DFT results

At the MACE-MPA-0 (machine-learned potential) level, MgNbCo4Ga2 (space group P4/mmm) (remark: without LO-TO splitting) shows an ω_max(Γ) of 312 cm^-1.
At the PET-OMat-S (machine-learned potential) level, Au4Pt3 (space group Imm2) (remark: without LO-TO splitting) shows an ω_max(Γ) of 154 cm^-1.